Simulation summary

Q: What does rev-vdW-DF2 give for the reaction Ru(cymene)(tmm)* → Ru(CH2C(CH)CH2)(cymene)* + H* on Ru(0001) precovered with 7.5 CO per nm² (1.59 nm² cell, cymene: p-cymene, tmm: trimethylenemethane) (remark: a lower path may have been missed)?
A: The length of the breaking C-H bond in the transition state is 1.61 Å, the rigid-slab imaginary frequency at the first-order saddle point, given as a positive number is 819 cm⁻¹, the net Bader charge of the adsorbate at the transition state is 0.33 e and the ZPE correction to the forward barrier is -0.14 eV.

Q: What does r2SCAN with semicore states give for an In atom (bonded to 6 O at 2.06 to 2.46 Å) in amorphous In-Zn oxide (In:Zn = 5:1) (defect-free, quenched sample 3) (remark: such values missed their lab check, which had only other elements; a learned potential made the glass)?
A: The indium-115 quadrupolar coupling C_Q is 315 MHz.

Q: What does r2SCAN+rVV10 on rescaled rev-vdW-DF2 geometries give for Cu in place of one N atom 2.1 Å below the TiN(100) surface (remark: the same calculation in rev-vdW-DF2 missed its lab check on pure metals; reference state: run without spin, though it may be magnetic)?
A: The energy change on moving the impurity to this site from an equivalent site 4.3 Å below the surface is -0.03 eV.

Task: estimate the LAK with a full core hole on r2SCAN geometries result for an O atom (neighbours Ga at 1.84 Å (which has 4 O), Zn at 1.95 Å (4 O), In at 2.12 Å (5 O)) in amorphous InGaZnO4 (cooled at 3 K/ps) (defect-free, quenched sample 7, 1 eV broadening, energy scale calibrated to ZnO's measured peak) (remark: such values missed their lab check; a learned potential made the glass).
Answer: O K-edge XANES onset energy at σ = 0.25 Mb 531.76 eV, center of mass of the O K-edge XAS spectrum between 528 and 548 eV 538.59 eV, X-ray absorption peak energy E<sub>p</sub> (O K edge, 1st of 2 peaks) 535.6 eV and O K-edge NEXAFS peak energy (2nd peak out of 2) 537.9 eV

Q: What does HSE06 ΔSCF on r2SCAN+rVV10 geometries give for a surface O atom (bonded to 2 H and Hf; donating an H bond to Cl, donating an H bond to O; 1.2 Å below the adsorbate-free surface's top heavy atom) beside reacted SiMe2Cl2 (split into C2H6ClSi (on O) and Cl (on Hf)) on OH-terminated amorphous HfO<sub>2</sub> (6.7 OH nm⁻²) (coverage 0.84 per nm²) (remark: its lab check passed, but had no case like this; one small patch, and a learned potential made the glass; other products may be lower)?
A: The binding energy E<sub>b</sub> of the oxygen 1s level with respect to the vacuum level of the surface without adsorbates (calibrated to one measured line) is 537.94 eV and the O 1s relative binding energy (substrate line set to zero) is 3.59 eV.

Q: What does r2SCAN meta-GGA give for an In atom (bonded to 5 O; to 6 O without the defect; 2.58 Å from the defect) at an O vacancy with two H 2.1 and 4.1 Å away (charge +2; as one H on metal and a hydroxyl; the missing O was bonded to 1 In and 2 Ga; the metals nearest to the vacant site are Ga at 2.4 Å, In at 2.5 Å, Ga at 2.6 Å, In at 3.2 Å and In at 3.3 Å) in amorphous In-Ga-Zn oxide (In:Ga:Zn = 3:2:1) (remark: such values missed their lab check, which had only other elements; a learned potential made the glass)?
A: The indium-115 quadrupolar coupling C_Q is -154 MHz and the η<sub>Q</sub> is 0.78.

Task: estimate the collision-limit rate theory on PW6B95-D3(BJ)//ωB97X-D3(BJ) result for AlF<sub>3</sub> + CH<sub>3</sub>CH<sub>2</sub>OH → Al(CH<sub>3</sub>CH<sub>2</sub>O)F<sub>2</sub> + HF (gas-phase protonolysis) (remark: the same calculation in ωB97M-V missed its lab check on rates; no saddle was found, and the real rate may be far lower; the pair may be trapped as a complex).
Answer: log10 of an upper limit on the rate constant (cm³ molecule⁻¹ s⁻¹) at 100 °C in the high-pressure limit -15.0, log10 of an upper limit on the rate constant (cm³ molecule⁻¹ s⁻¹) at 200 °C in the high-pressure limit -13.9, log10 of an upper limit on the rate constant (cm³ molecule⁻¹ s⁻¹) at 300 °C in the high-pressure limit -13.1 and log10 of an upper limit on the rate constant (cm³ molecule⁻¹ s⁻¹) at 400 °C in the high-pressure limit -12.6

Q: What does DFT-LDA give for a rutile TiO<sub>2</sub> supercell (16 formula units) containing 1 interstitial Li plus 1 Ga substituting for Ti (lowest arrangement found, stress-free, space group Cm, the ideal rutile cell's axes a ≤ b, single domain at 0 K and fixed strain) (remark: the same calculation in r2SCAN+rVV10 missed its lab check; the rutile cell can't hold a distortion that may lower it; undoped rutile TiO2 comes out much too soft)?
A: The dielectric constant along c between fields of ±1 MV/cm is 135, the induced polarisation along the c axis at 1 MV/cm is 11.88 μC cm⁻² and the dielectric energy density at an applied field of 1 MV/cm in the c direction is 5.91 J/cm³.

Q: What does HISS give for an O vacancy near the interface of amorphous SiO2 on β-Ga2O3(010) (4.3 Å into the amorphous SiO2 from interface 1, at a site bonded to 2 Si, Fermi level at the VBM of β-Ga2O3, against O2 molecules) (remark: one site in one model; a nearby site is lower; a lower state of another sort isn't counted; not converged with the cell's size; not checked against measurements)?
A: The E<sub>form</sub>(q = +2) is -0.46 eV.

Task: estimate the r2SCAN + harmonic transition-state theory result for an extra Ar atom in amorphous Ta36Si14N50 (mean over cells, no tunneling) (remark: not checked against measurements; one hop may have a higher saddle; mostly host atoms move at a saddle, so the prefactor is poor; the glass itself settled at a site, which makes this unsure; the chain of hops may not join up in DFT; leaves out a cell with no converged saddle; for H in metallic glasses such barriers are mostly above the measured ones; a learned potential made the glass; may be off by several orders of magnitude).
Answer: base-10 logarithm of the diffusivity in m²/s at 25 °C -91.0, base-10 logarithm of the diffusivity in m²/s at 100 °C -74.1 and base-10 logarithm of the diffusivity in m²/s at 400 °C -44.1

Task: estimate the BEEF-vdW on rev-vdW-DF2 geometries result for an ordered monolayer of the alcohol C8H18O (R-OH → RO* + ½ H2, R = octyl) on bare Ag(111) (4.63 molecules per nm², 1 per cell) (remark: not checked against measurements).
Answer: average reaction energy per adsorbate (uncoated surface and gas as reference, negative = favourable) -0.01 eV and work function Φ of the uncoated substrate 4.64 eV

Q: What does ωB97M-V//ωB97X-D3(BJ) give for the abstraction RhH(CO)<sub>4</sub>(g) + O(g) → Rh(CO)<sub>4</sub>(g) + OH(g) (remark: this method missed its lab check on activation energies; a lower saddle may exist)?
A: The TS enthalpy relative to isolated reactants (triplet surface, T = 298 K) is -6.5 kJ mol⁻¹.